Computed values

* amorphous SiO2 with 4.1 OH per nm², band of the wag of CH2 bonded to C and Si (mixed with the rock of CH3 bonded to C; one mode per cell) at the reacting site before the step O-H* + O-Si(nPr)Cl2* → (O)2Si(nPr)Cl* + HCl (earlier: Si(nPr)Cl3 binds at O-H and loses Cl as HCl), 1.5 nm² cell: r2SCAN+rVV10 (remark: not checked against measurements; one small patch, and a learned potential made the glass) IR band intensity per simulation cell (electric field along the surface normal) 1.0 km/mol